Simulation summary

Nb(AsF6)F4 in No. 2
functional: r2SCAN and r2SCAN+rVV10
electronic permittivity: 2.10
ionic permittivity: 2.99
refractive index: 1.45
birefringence: 0.025
reflectance below the gap: 0.033
electronic polarisability: 10.6 Å³ per formula unit

orthorhombic magnesium germanium nitride
functional: DFT (r2SCAN)
electronic permittivity: 4.64
ionic permittivity: 4.06
refractive index: 2.15
birefringence: 0.045
reflectance below the gap: 0.134
electronic polarisability: 6.15 Å³ per formula unit

CaMn2Si4O12 in No. 1
functional: hybrid DFT (HSE06)
electronic permittivity: 3.23
refractive index: 1.80
birefringence: 0.138
reflectance below the gap: 0.081
electronic polarisability: 22.0 Å³ per formula unit

HgCdTe2 in No. 31
functional: r2SCAN and r2SCAN+rVV10
electronic permittivity: 10.1
ionic permittivity: 4.79
refractive index: 3.18
birefringence: 0.061
reflectance below the gap: 0.272
electronic polarisability: 24.9 Å³ per formula unit

K2PaF7 in C2/c
functional: DFT (r2SCAN)
electronic permittivity: 2.37
ionic permittivity: 8.91
refractive index: 1.54
birefringence: 0.029
reflectance below the gap: 0.045
electronic polarisability: 11.4 Å³ per formula unit

RbLaW2O8 in C2/m
functional: DFT (r2SCAN)
electronic permittivity: 3.86
ionic permittivity: 9.59
refractive index: 1.96
birefringence: 0.067
reflectance below the gap: 0.106
electronic polarisability: 20.6 Å³ per formula unit

ScAl3C3 in No. 194
functional: DFT (r2SCAN)
electronic permittivity: 9.90
ionic permittivity: 123
refractive index: 3.15
birefringence: 0.155
reflectance below the gap: 0.268
electronic polarisability: 14.5 Å³ per formula unit

CaVSeO6 in No. 163
functional: r2SCAN and HSE06
electronic permittivity: 3.95
ionic permittivity: 9.19
refractive index: 1.99
birefringence: 0.354
reflectance below the gap: 0.109
electronic polarisability: 12.6 Å³ per formula unit

ErCuW2O8 in No. 2
functional: hybrid DFT (HSE06)
electronic permittivity: 4.42
refractive index: 2.10
birefringence: 0.208
reflectance below the gap: 0.126
electronic polarisability: 19.3 Å³ per formula unit

Mg3CdO4 in No. 47
functional: hybrid DFT (HSE06)
electronic permittivity: 3.47
refractive index: 1.86
birefringence: 0.041
reflectance below the gap: 0.091
electronic polarisability: 8.97 Å³ per formula unit

Ca3MnO4 in No. 12
functional: hybrid DFT (HSE06)
electronic permittivity: 3.59
refractive index: 1.90
birefringence: 0.011
reflectance below the gap: 0.096
electronic polarisability: 11.5 Å³ per formula unit

2H-cuprous ferrite in No. 194
functional: hybrid DFT (HSE06)
electronic permittivity: 6.19
refractive index: 2.49
birefringence: 0.203
reflectance below the gap: 0.182
electronic polarisability: 6.91 Å³ per formula unit

AgScP2S6 in P-31c
functional: hybrid DFT (HSE06)
electronic permittivity: 5.67
refractive index: 2.38
birefringence: 0.451
reflectance below the gap: 0.167
electronic polarisability: 30.9 Å³ per formula unit

palladium(II) selenide in No. 135
functional: DFT (r2SCAN)
electronic permittivity: 22.6
ionic permittivity: 1.91
refractive index: 4.75
birefringence: 0.252
reflectance below the gap: 0.425
electronic polarisability: 8.42 Å³ per formula unit

hafnium titanate in No. 65
functional: DFT (r2SCAN)
remark: has imaginary modes
electronic permittivity: 5.60
refractive index: 2.37
birefringence: 0.239
reflectance below the gap: 0.165
electronic polarisability: 9.94 Å³ per formula unit
highest polar longitudinal frequency: 799 cm-1
measured: HfTiO4 (orthorhombic, Pbcn): refractive index 2.08 (film, at 550 nm, as deposited, XPS Hf:Ti 0.48:0.52)

usovite (Ba2CaMgAl2F14)
functional: DFT (r2SCAN)
electronic permittivity: 2.19
ionic permittivity: 6.76
refractive index: 1.48
birefringence: 0.003
reflectance below the gap: 0.037
electronic polarisability: 17.4 Å³ per formula unit
measured: refractive index 1.442 (usovite, at 589 nm, middle principal value)

antimony oxysulfide in No. 12
functional: r2SCAN and r2SCAN+rVV10
remark: has imaginary modes
electronic permittivity: 8.33
refractive index: 2.89
birefringence: 0.596
reflectance below the gap: 0.236
electronic polarisability: 18.6 Å³ per formula unit
highest polar longitudinal frequency: 625 cm-1
measured: refractive index 2.74 (kermesite, at 589 nm, middle principal value)

DyZnPO in No. 166
functional: DFT (r2SCAN)
electronic permittivity: 7.68
ionic permittivity: 9.77
refractive index: 2.77
birefringence: 0.144
reflectance below the gap: 0.221
electronic polarisability: 10.8 Å³ per formula unit

AgBi2O3F in No. 11
functional: hybrid DFT (HSE06)
electronic permittivity: 5.01
refractive index: 2.24
birefringence: 0.235
reflectance below the gap: 0.146
electronic polarisability: 15.3 Å³ per formula unit

CaSnS3 in No. 148
functional: DFT (r2SCAN)
electronic permittivity: 6.05
ionic permittivity: 7.36
refractive index: 2.46
birefringence: 0.144
reflectance below the gap: 0.178
electronic polarisability: 18.0 Å³ per formula unit

SrCaCr(PO4)2 in No. 2
functional: hybrid DFT (HSE06)
electronic permittivity: 2.89
refractive index: 1.70
birefringence: 0.046
reflectance below the gap: 0.067
electronic polarisability: 15.2 Å³ per formula unit

C10H8O6Zn in No. 15
functional: hybrid DFT (HSE06)
electronic permittivity: 2.73
refractive index: 1.65
birefringence: 0.247
reflectance below the gap: 0.060
electronic polarisability: 21.9 Å³ per formula unit

La4N2S3 in C2/m
functional: r2SCAN and r2SCAN+rVV10
electronic permittivity: 5.96
ionic permittivity: 11.7
refractive index: 2.44
birefringence: 0.057
reflectance below the gap: 0.175
electronic polarisability: 33.3 Å³ per formula unit

CaAg2SiSe4 in No. 23
functional: r2SCAN and r2SCAN+rVV10
electronic permittivity: 7.08
ionic permittivity: 8.12
refractive index: 2.66
birefringence: 0.320
reflectance below the gap: 0.206
electronic polarisability: 30.5 Å³ per formula unit

La2MgCrO6 in No. 12
functional: r2SCAN+U and HSE06
electronic permittivity: 4.81
ionic permittivity: 23.5
refractive index: 2.19
birefringence: 0.135
reflectance below the gap: 0.140
electronic polarisability: 15.7 Å³ per formula unit

SrZrN2 in No. 129
functional: hybrid DFT (HSE06)
electronic permittivity: 5.81
refractive index: 2.41
birefringence: 0.053
reflectance below the gap: 0.171
electronic polarisability: 10.0 Å³ per formula unit

PtInF6 in No. 2
functional: hybrid DFT (HSE06)
electronic permittivity: 2.69
refractive index: 1.64
birefringence: 0.073
reflectance below the gap: 0.059
electronic polarisability: 9.53 Å³ per formula unit

TaVO4 in No. 13
functional: hybrid DFT (HSE06)
electronic permittivity: 4.98
refractive index: 2.23
birefringence: 0.062
reflectance below the gap: 0.145
electronic polarisability: 8.94 Å³ per formula unit

Mg3PN in No. 167
functional: hybrid DFT (HSE06)
electronic permittivity: 7.57
refractive index: 2.75
birefringence: 0.023
reflectance below the gap: 0.218
electronic polarisability: 11.8 Å³ per formula unit

Pb3FeF9·H2O in P-1
functional: r2SCAN+U and HSE06
electronic permittivity: 2.97
ionic permittivity: 24.3
refractive index: 1.72
birefringence: 0.019
reflectance below the gap: 0.071
electronic polarisability: 20.3 Å³ per formula unit

BaBiO(AsO4) in P-1
functional: hybrid DFT (HSE06)
electronic permittivity: 3.42
refractive index: 1.85
birefringence: 0.137
reflectance below the gap: 0.089
electronic polarisability: 14.7 Å³ per formula unit

sillimanite-type lithium zinc fluorosulfate
functional: DFT (r2SCAN)
electronic permittivity: 2.59
ionic permittivity: 5.54
refractive index: 1.61
birefringence: 0.042
reflectance below the gap: 0.055
electronic polarisability: 7.17 Å³ per formula unit